Simulation summary

DFT (r2SCAN) predicts that Sc4Hf3Os5 (P4/mmm) has a density of 12.75 g cm⁻³, a decomposition energy ΔE_d (compound minus competing phases) of 102 meV atom⁻¹, a cohesion energy of 6.83 eV atom⁻¹ and an electronic DOS g(E_F) of 0.36 per eV per atom.